Calculated properties

compound, space group, case, method, result
AlN, -, "silicon-vacancy pair (Si_Al–V_N), charge +1, spin 1/2, about Cs symmetry, nucleus: N with 1 Si at 1.79 Å and 3 Al at 1.92 to 1.95 Å, 1.79 Å from the atom with the most spin, mean of 2 alike", DD-PBE0 on HSE06 geometries, isotropic ¹⁴N hyperfine coupling a 13.8 MHz; axial ¹⁴N hyperfine coupling b (A∥ = a + 2b) 2.12 MHz; quadrupole coupling eQVzz/h of ¹⁴N 1.04 MHz; net spin on the atom (in its Voronoi cell) 0.041 electrons
GaN, -, "lithium-tin pair (Li_Ga–Sn_Ga), charge 0, spin 1/2, about C1 symmetry, nucleus: N with 3 Ga at 1.94 to 1.95 Å and 1 Li at 2.34 Å, with the most spin", PBEsol on HSE06 geometries, isotropic ¹⁴N hyperfine coupling a 15.4 MHz; axial ¹⁴N hyperfine coupling b (A∥ = a + 2b) 23.8 MHz; quadrupole coupling eQVzz/h of ¹⁴N 1.95 MHz; net spin on the atom (in its Voronoi cell) 0.519 electrons
h-BN, P63/mmc, "C on B's site next to C on N's site, at the measured lattice, charge +1, spin 1/2, about C2v symmetry, nucleus: N with 3 B at 1.43 to 1.46 Å, 2.57 Å from the atom with the most spin, mean of 2 alike", DFT-HSE06, isotropic ¹⁴N hyperfine coupling a 0.86 MHz; axial ¹⁴N hyperfine coupling b (A∥ = a + 2b) 1.45 MHz; quadrupole coupling eQVzz/h of ¹⁴N -0.20 MHz; field-gradient asymmetry η 0.71; net spin on the atom (in its Voronoi cell) 0.027 electrons; net s spin on the atom (in its PAW sphere) 0.001 electrons